1. CuAlSTe (Ama2): LDA theoretical band gap 0.00 eV
2. 1T-tantalum carbosulfide, sheet, 3 layers: HSE12 theoretical band gap 0.00 eV
3. Pt2CuIn (I4/mmm), (100) surface, 4.0 Å film: r2SCAN+SOC theoretical band gap 0.00 eV
4. Al2SbBi, (110) film, about 9 Å thick, with P for the outermost Bi: HSE06 theoretical band gap 1.23 eV
5. Ti5VRh6 (Immm), (001) surface, 12.1 Å film: BEEF-vdW theoretical band gap 0.00 eV
6. Ni5SnSe2 (Fmmm): r2SCAN-L theoretical band gap 0.00 eV
7. Ba2MgH6 (Fm-3m): HSE06 theoretical band gap 3.36 eV
8. KAsSeO6 (P312): r2SCAN theoretical band gap 3.49 eV
9. RbNa2P (Pmmn): HSE12s theoretical band gap 0.77 eV
10. Ir21AlCd2 (Immm): r2SCAN+SOC theoretical band gap 0.00 eV
11. Zr3Te (P4/mmm), (110) surface, 5.2 Å film: r2SCAN theoretical band gap 0.00 eV
12. Pt4AuSn (P21/m): r2SCAN theoretical band gap 0.00 eV
13. Fe5Pt4Ni (Pmmm): HISS theoretical band gap 0.00 eV
14. Fe3Ir (R-3m), (0001) surface, 4.3 Å film: HSE06 theoretical band gap 0.00 eV
15. V8O (P42/mnm): PBEsol theoretical band gap 0.00 eV
16. AsP3 (P-1): vdW-DF2 theoretical band gap 0.48 eV
17. RbSrSb (P4/nmm), (100) facet, 8.4 Å film: HSEsol theoretical band gap 1.09 eV
18. Pb4SnSe2Te3 (Imm2), (010) facet, 6.3 Å film: HISS theoretical band gap 1.56 eV
19. Ti2RuNiSb2 (I-42d), (110) surface, 10.6 Å film: HSE06 theoretical band gap 0.64 eV
20. Sr5N2Se2 (C2/m): r2SCAN theoretical band gap 1.04 eV
21. ScRhPtIn, (100) film, about 11 Å thick, with Ga for the outermost In: PBEsol theoretical band gap 0.00 eV
22. V3PdCu (I4mm): HSE06 theoretical band gap 0.00 eV
23. δ-Al3Ni2 (P-3m1), (11-20) surface, 8.0 Å film: HSE06 theoretical band gap 0.00 eV
24. CrIrNi, (010) film, about 8 Å thick (on the ordered crystal's own axes), with W for the outermost Cr: HSE06 theoretical band gap 0.00 eV
25. TaWMo2P4 (P3m1): PBEsol theoretical band gap 0.00 eV
26. Pt5Cu (C2/m): HSE06 theoretical band gap 0.00 eV
27. Ca2BiAs (P4/mmm), (110) facet, 10.0 Å film: HSEsol theoretical band gap 0.00 eV
28. scandium thiophosphate (P-1): HSE06+D3 theoretical band gap 2.87 eV
29. ZrV3C4 (R-3m), (11-20) facet, 4.5 Å film: HSE12s theoretical band gap 0.00 eV
30. ZnCo3Te4O12 (P-1): PBEsol+DMFT (remark: not the ground state) theoretical band gap 3.67 eV
31. ZnAl3 (P4/mmm), (110) facet, 4.0 Å film: HISS theoretical band gap 0.00 eV
32. AgCu2Al (Pmmn), (001) facet, 14.0 Å film: HISS theoretical band gap 0.00 eV